First-principles data

Cr4AgZnS8 (space group F-43m)
functional: r2SCAN meta-GGA
net moment: 0.79 μB per atom

Ti5Mo4 (space group P-3m1), (10-10) plane strained biaxially by +2.4%
functional: r2SCAN meta-GGA
density of states within about 0.2 eV of the Fermi level: 1.168 states/eV per atom
energy relative to the unstrained cell: 10.36 meV/atom
mean in-plane stress, positive in tension: 3.515 GPa

Ni4In3Sn3 (space group P3m1)
functional: DFT (PBEsol)
volume: 18.3 Å³ per atom

C10H8Br2Cl2Bi2Pt (space group P-1)
functional: r2SCAN+D3(BJ)
volume: 14.9 Å³ per atom

In4Al2NSb5 (space group Pm)
functional: DFT (PBEsol)
density of states within about 0.4 eV of the Fermi level: 0.175 states/eV per atom

beta-Zr (space group Im-3m)
functional: DFT (PBEsol)
density of states within about 0.2 eV of the Fermi level: 1.673 states/eV per atom
mean Fermi velocity: 4.253 10⁵ m/s

Pb5HgSSe5 (space group R3)
functional: GLLB-SC
theoretical smallest direct gap: 1.840 eV

HgWO4 (space group Cmcm)
functional: HSE06 hybrid DFT
theoretical smallest direct gap: 2.572 eV

FeS (space group P-6m2), in the unit cell of TiS
functional: MS-PBEl
net moment: 1.87 μB per atom

Ag3In2Sn3 (space group R-3m)
functional: DFT-LDA
volume: 21.6 Å³ per atom

γ-TiAl, ε_[001] = -0.5%, uniaxial
functional: r2SCAN meta-GGA
density of states within about 0.2 eV of the Fermi level: 0.793 states/eV per atom
mean Fermi velocity: 4.086 10⁵ m/s
energy relative to the unstrained cell: 0.165 meV/atom
uniaxial stress, positive in tension: -0.738 GPa

SeO2 (space group Pmc21), pressure: 2 GPa
functional: B1WC
theoretical band gap: 5.13 eV

In4SeS (space group R-3m), pressure: 1 GPa
functional: SevenNet-0 (machine-learned potential)
remark: doubtful: it relaxed to a cell whose proportions differ from the given one's by over 8%
volume: 26.8 Å³ per atom

Hf2ZrN2 (space group R3m)
functional: r2SCAN meta-GGA
density of states within about 0.2 eV of the Fermi level: 0.298 states/eV per atom

ScN (space group P42/mnm), in the unit cell of GaN
functional: DFT (PBEsol)
mean electron mass: 0.48 electron masses

Ga2S2Te (space group R-3m), (0001) plane strained biaxially by -3%
functional: r2SCAN+D4
density of states within about 0.2 eV of the Fermi level: 0.224 states/eV per atom

TaTiNb4Ge4 (space group P4/m), +0.75% biaxial strain in the (110) plane
functional: PBEsol+DMFT
largest lasting moment of a d shell in the paramagnet: 0.164 μB
largest instantaneous moment of a d shell: 1.723 μB
mass enhancement of the quasiparticles: 1.106

In5GaP6 (space group P3m1), +1% biaxial strain in the (0001) plane
functional: DFT (PBEsol)
energy relative to the unstrained cell: 2.160 meV/atom
mean in-plane stress, positive in tension: 1.394 GPa

Zn4SSe2Te (space group Pmm2), pressure: 2 GPa
functional: WC
volume: 22.7 Å³ per atom

C5H6N2S5 (space group P-1)
functional: GW (G0W0 from r2SCAN)
theoretical smallest direct gap: 2.864 eV

Mg5SSeTe3 (space group R3m), +1.2% uniaxial strain along [1-100]
functional: r2SCAN meta-GGA
mean electron mass: 0.24 electron masses

Na2PbGe2Te4 (space group C2/m)
functional: HSE06 hybrid DFT
theoretical band gap: 0.96 eV

Pd2Rh2Cu (space group Cmcm)
functional: DFT (PBEsol)
lowest optical phonon at the zone centre (negative if imaginary): 90.29 cm⁻¹

HfW2O8 (space group P-3m1), (0001) plane strained biaxially by -2%
functional: HSE06+BSE
binding energy of the lowest direct exciton: 1.298 eV
energy of the lowest bright exciton: 3.930 eV
refractive index at 589 nm with excitons: 2.020

AgGaP2Se6 (space group P-31c), +1% biaxial strain in the (0001) plane
functional: rev-vdW-DF2
energy relative to the unstrained cell: 1.557 meV/atom
mean in-plane stress, positive in tension: 1.111 GPa

WAs2 (space group I4/mcm)
functional: rev-vdW-DF2
lowest optical phonon at the zone centre (negative if imaginary): 86.89 cm⁻¹

Pd8AuGe2 (space group C2/m)
functional: SG4
remark: doubtful: it includes the strain energy of another functional's geometry
energy of formation: -0.35 eV per atom

SrAl2O4 (space group Ama2)
functional: HSE06 hybrid DFT
lattice constant a: 8.511 Å
lattice constant b: 8.857 Å
lattice constant c: 5.149 Å
density: 3.518 g/cm³
mean distance to the nearest neighbour: 1.862 Å

B7NAs6 (space group I-4m2), in the unit cell of B7NP6
functional: HSE06 hybrid DFT
theoretical band gap: 0.65 eV

BaCuTeF (space group P4/nmm)
functional: r2SCAN+D3(BJ)
mean electron mass: 0.33 electron masses

C14H14N4O4 (space group P-1), pressure: 4 GPa
functional: r2SCAN+D3(BJ)
longest distance from O to its first shell of neighbours: 1.224 Å
change in volume: -15.01 %

HfNbTe4 (space group P-3m1)
functional: r2SCAN+rVV10
volume: 28.8 Å³ per atom